monoclinic K3PaSn2Te6 (C2/m, No. 12) by r²SCAN+rVV10 => K 3p orbital occupancy per atom 6.0, centre of gravity of the occupied K 3p states with respect to the top of the valence band -14.12 eV, Pa 6d orbital occupancy per atom 2.9, Pa 5f orbital occupancy per atom 1.7, centre of gravity of the occupied Pa 5f states with respect to the top of the valence band -1.07 eV, Sn 5s orbital occupancy per atom 1.9
monoclinic Ag2Cu2TeO6 (C2/m, No. 12) by r²SCAN shifted to the HSE06 gap => refractive index in the long-wavelength limit 2.14, clamped-ion dielectric permittivity ε(∞) 4.56, refractive index n (λ = 589 nm) 2.31, long-wavelength Δn 0.220, Δn at 589 nm 0.348, optical absorption edge at 1 μm⁻¹ (direct transitions only) 2.44 eV